First-principles data

Hg2ReF6 [Cmmm] | r²SCAN+rVV10 | V_zz at the Re nucleus: 34.2 ×10²¹ V/m² | (V_xx − V_yy)/V_zz at the Re site: 0.41 | magnitude of the Re quadrupole coupling constant: 1603 MHz | highest NQR transition frequency for Re: 466 MHz
C3H7NS [P2_12_12_1, orthorhombic] | r²SCAN+rVV10 | V_zz at the N nucleus: -5.94 ×10²¹ V/m² | (V_xx − V_yy)/V_zz at the N site: 0.09 | magnitude of the N quadrupole coupling constant: 2.94 MHz | highest NQR transition frequency for N: 2.27 MHz | V_zz at the S nucleus: -18.3 ×10²¹ V/m² | (V_xx − V_yy)/V_zz at the S site: 0.92
YRhSi [P21/c] | DFT (r2SCAN) | V_zz at the Y nucleus: 2.78 ×10²¹ V/m² | (V_xx − V_yy)/V_zz at the Y site: 0.76 | V_zz at the Rh nucleus: 4.94 ×10²¹ V/m² | (V_xx − V_yy)/V_zz at the Rh site: 0.62 | V_zz at the Si nucleus: -3.32 ×10²¹ V/m² | (V_xx − V_yy)/V_zz at the Si site: 0.94
Ca5Ge2As2 [Cmce, orthorhombic] | r²SCAN+rVV10 | V_zz at the Ge nucleus: 0.56 ×10²¹ V/m² | (V_xx − V_yy)/V_zz at the Ge site: 0.37 | magnitude of the Ge quadrupole coupling constant: 2.66 MHz | highest NQR transition frequency for Ge: 0.438 MHz | V_zz at the As nucleus: 1.48 ×10²¹ V/m² | (V_xx − V_yy)/V_zz at the As site: 0.51